DFT results

Task: estimate the HISS result for a Si vacancy with 4 N in place of 4 C beside it near the interface of nitrided SiO2 on the polar faces of 4H-SiC (4H-SiC (0001) Si-face/SiO2 after nitridation, interface 1, 3.2 Å into the 4H-SiC) (remark: one site in one model; shallow levels aren't counted).
Answer: trap charge state in equilibrium with E_F at E_v of 4H-SiC 2 e and stable charge q for a Fermi energy at the 4H-SiC conduction-band edge 0.00 e